{"formula": "an 8-layer stack of WS2 in AbA BcB CaC AbA BcB CaC AbA BcB stacking", "case": "sites lettered from the bottom, anions in capitals", "xc": "rev-vdW-DF2 with spin-orbit coupling", "remark": "not checked against measurements", "layer-resolved CBM weight (layer 3, numbered bottom to top) [%]": 21, "layer-resolved CBM weight (layer 4, numbered bottom to top) [%]": 7, "layer-resolved CBM weight (layer 5, numbered bottom to top) [%]": 2, "layer-resolved CBM weight (layer 6, numbered bottom to top) [%]": 0.00, "layer-resolved CBM weight (layer 7, numbered bottom to top) [%]": 0.00, "layer-resolved CBM weight (layer 8, numbered bottom to top) [%]": 0.00}